When an ordered monolayer of the phosphonic acid C8H19O3P (R-PO(OH)2 → RPO3H* + ½ H2, R = octyl) on pristine (111) facet of Rh is calculated with optB88-vdW on rev-vdW-DF2 geometries (remark: not checked against measurements; a small difference, which magnifies errors), the reaction energy per additional molecule as coverage goes from 3.22 to 4.02 nm⁻² (negative if favourable) is -2.7 eV and the reaction energy per additional molecule as coverage goes from 4.02 to 4.60 nm⁻² (negative if favourable) is -2.4 eV.
When Al_Zr-F_i in m-zirconium oxide (charge -1, spin 1/2, about C1 symmetry, nucleus: O with 1 O at 2.07 Å and 3 Zr at 2.21 to 2.26 Å, part of the defect and with the most spin) is calculated with HSE06 hybrid DFT (remark: this charge is never the stable one), the Fermi contact hyperfine coupling a_iso of ¹⁷O is -56.1 MHz, the axial component of the ¹⁷O hyperfine tensor, (A∥ − A_iso)/2 is -99.3 MHz, the ¹⁷O quadrupole coupling constant is -9.29 MHz, the EFG asymmetry parameter η is 0.15, the atomic spin population (Voronoi partitioning) is 0.624 electrons and the s-projected spin magnetization within the atom's PAW sphere is 0.011 electrons.